Computed values

formula	symmetry	case	functional	density of states within about 0.2 eV of the Fermi energy [states/eV per atom]
Zr8NO2	-	(10-10)-oriented film, ca. 12 Å thick, in the ordered crystal's own setting, outermost O sites occupied by S	PBEsol	0.936
MgYNi2Si2	P-3m1	(11-20) surface, t_film = 4.0 Å	LDA	0.802
YScAgCu	F-43m	-	rev-vdW-DF2	0.710
Sr2NiGe2	C2/m	-	r²SCAN	0.620
Mo2Co3Si4	Imm2	(010) surface, 5.8 Å film	r²SCAN	0.623
Mo2SiGe3	Cm	-	HSE06	0.061
Sr2IrZn	R3m	(11-20) surface, t_film = 6.5 Å	HSE06	0.619
LaYBiTe	R3m	(11-20) surface, t_film = 9.0 Å	PBEsol	0.570